DFT-r2SCAN predicts that Ba2YCu3O8 in #123 (-2% biaxial strain in the (001) plane) (remark: doubtful) has a strain-induced change in total energy of 11.33 meV per atom.
rev-vdW-DF2 predicts that WMoSeTe3 in P3m1 (-2.4% biaxial strain in the (0001) plane, other dimensions held) has a mean nearest-neighbour distance of 2.659 Å, a shortest bond length from Te to its first coordination sphere of 2.714 Å and a first-shell Te bond distance (max.) of 2.717 Å.